Calculated properties

Task: estimate the r2SCAN (CP2K, relaxed) result for Si diffusion via the O–Si⁴⁺–O path around site 110 in a-SiO$_2$ model B (∠Si–O–Si = 144°, 135°).
Answer: formation energy relative to the atom in crystalline Si 4.81 eV

Task: estimate the HSE06 (CP2K, on relaxed structures, auxiliary basis: admm-tz2p) result for the B jump along Si(0)-Si(2+)-O in model B of the SiO$_2$/Si(001) interface (entry 34, with Si-Si distance 2.34 Å and Si-O-Si angle 145°).
Answer: formation energy relative to the atom in crystalline Si 1.49 eV

Q: What does HSE06 hybrid DFT give for an atom of arsenic moving across linkage 32 (Si²⁺-O-Si⁴⁺, bond angle of 157 degrees) in model A of the interface between Si(110) and SiO$_2$?
A: The formation energy relative to the atom in crystalline Si is 4.47 eV, the energy change in the hop is -0.400 eV and the migration barrier is 1.40 eV.

Q: What does r2SCAN (CP2K, on a learned potential's structure) give for Sb migration along the Si⁰–Si²⁺–O path at a thick Si(001)/SiO$_2$ interface (model C, entry 30, Si–Si bond length 2.33 Å, Si–O–Si bond angle 141°)?
A: The formation energy relative to the atom in crystalline Si is 3.07 eV.

Q: What does HSE06 hybrid DFT give for gallium diffusion via the Si²⁺-O-Si²⁺ path across site 19 at a thick Si(001)/SiO$_2$ interface (model E, Si-O-Si bond angle of 150°)?
A: The formation energy relative to the atom in crystalline Si is 2.73 eV, the energy change in the hop is 0.01 eV and the migration barrier is 0.4 eV.

Task: estimate the HSE06 (CP2K, on relaxed structures, arrangements: 3) result for an atom of germanium moving across linkage 19 (Si²⁺-O-Si⁴⁺, bond angle of 144 degrees) in model A of the interface between Si(001) and SiO$_2$.
Answer: formation energy relative to the atom in crystalline Si 4.80 eV

Task: estimate the HSE06 (CP2K, on relaxed structures, arrangements: 3) result for the P diffusion step along Si³⁺-O-Si³⁺ in SiO$_2$/Si(001) interface model B (across site 6, Si-O-Si bond angle of 137°).
Answer: formation energy relative to the atom in crystalline Si 3.82 eV